{"formula": "W₂MoCrN₄", "sg": "P3̄m1", "case": "+0.75% strain applied along the [112̄0] axis", "xc": "WC", "remark": "doubtful", "density of electronic states g(E) within roughly 0.2 eV on either side of the Fermi level [states/eV per atom]": 0.454}